Task: estimate the LAK ΔSCF on r2SCAN geometries result for an O atom (neighbours In at 2.10 Å (which has 5 O), In at 2.15 Å (5 O), In at 2.21 Å (5 O), In at 2.52 Å (6 O); 2.56 Å from the defect) at an O vacancy (charge 0; the missing O was bonded to 3 In; nearest metals In at 1.5 Å, In at 2.1 Å, In at 2.5 Å, Zn at 2.8 Å and Zn at 3.3 Å) in amorphous In-Ga-Zn oxide (In:Ga:Zn = 4:2:3) (remark: not checked against measurements; a learned potential made the glass).
Answer: O 1s core-level shift (CLS) from the mean O binding energy in the pristine film -0.75 eV